According to optB86b-vdW on r2SCAN geometries, vanadium diffusion by exchange with a vacancy in cubic niobium carbide in No. 225 (substitutional on the Nb site, paired with V_Nb) (remark: the same calculation in r2SCAN missed its lab check) has a diffusion activation energy at constant vacancy concentration of 4.61 eV.
At the RPBE on r2SCAN geometries level, iridium diffusion by exchange with a vacancy in cubic tantalum carbide in No. 225 (substitutional on the Ta site, paired with V_Ta) (remark: the same calculation in r2SCAN missed its lab check) shows a diffusion activation energy at constant vacancy concentration of 4.07 eV.
According to RPBE on r2SCAN geometries, gallium diffusion by exchange with a vacancy in hexagonal niobium nitride in No. 187 (substitutional on the N site, paired with V_N) (remark: the same calculation in r2SCAN missed its lab check) has a diffusion activation energy at constant vacancy concentration of 2.56 eV.
According to optB86b-vdW on r2SCAN geometries, tantalum diffusion by exchange with a vacancy in orthorhombic zirconium disilicide in No. 63 (replacing Zr, paired with a vacancy on the Zr sublattice, axis lengths c < a < b) (remark: the same calculation in r2SCAN missed its lab check) has a diffusion activation energy at constant vacancy concentration of 5.00 eV.
At the PBEsol on r2SCAN geometries level, Cd migration by the vacancy mechanism in TaN in P-62m (on Ta's site, paired with a vacancy of Ta) (remark: the same calculation in r2SCAN missed its lab check; may not be converged with the cell's size) shows a diffusion activation energy at constant vacancy concentration of 4.73 eV.
At the PBEsol on r2SCAN geometries level, Sn migration by the vacancy mechanism in V2AlC in P63/mmc (on Al's site, paired with a vacancy of Al) (remark: the same calculation in r2SCAN missed its lab check) shows a diffusion activation energy at constant vacancy concentration of 0.47 eV.
At the PBEsol on r2SCAN geometries level, beryllium diffusion by exchange with a vacancy in orthorhombic dinickel silicide in No. 62 (substitutional on the Ni site, paired with a Ni vacancy, b < a < c setting) (remark: the same calculation in r2SCAN missed its lab check) shows a diffusion activation energy at constant vacancy concentration of 1.19 eV.
According to PBEsol on r2SCAN geometries, chromium diffusion by exchange with a vacancy in tetragonal titanium trialuminide in No. 139 (from substitutional Cr on the Al sublattice plus an Al vacancy, the most stable pair having Cr on an Ti site) (remark: the same calculation in r2SCAN missed its lab check; an upper bound) has a diffusion activation energy at constant vacancy concentration of 0.68 eV.